DFT results

zinc(II) oxide, N_O–N_O complex, charge +1, spin 1/2, about C1 symmetry, nucleus: Zn with 2 O at 1.98 to 2.00 Å, 1 N at 2.10 Å and 1 Zn at 2.57 Å, 2.81 Å from the atom with the most spin / HSE06 hybrid DFT (remark: this charge is never the stable one; the isotropic part lacks core polarization) / smallest-magnitude principal value of the ⁶⁷Zn hyperfine tensor: 6.10 MHz / middle ⁶⁷Zn A-tensor principal value (ordered by magnitude): 6.32 MHz / ⁶⁷Zn HFC tensor eigenvalue of greatest magnitude: 20.3 MHz